First-principles data

methylated amorphous SiO2 with 2.8 × 10¹⁴ Si-CH3/cm² and 1.4 × 10¹⁴ OH/cm² (SiOCH model), reaction OH* + toluidine → C7H8N* + H2O (toluidine = p-toluidine), surface cell area 1.45 nm², p = 10 Pa by transition-state theory on optB88-vdW//r2SCAN+rVV10 (remark: r2SCAN+rVV10 missed its lab check on sticking probabilities; one patch of a glass that a learned potential made; the slab may have a lower form) → log10 of the net rate per site in s⁻¹, ignoring competing reactions (150 °C) -11.1, log10 of the net rate per site in s⁻¹, ignoring competing reactions (250 °C) -9.2, log10 of the net rate per site in s⁻¹, ignoring competing reactions (350 °C) -8.1, log10 of the net rate per site in s⁻¹, ignoring competing reactions (450 °C) -7.2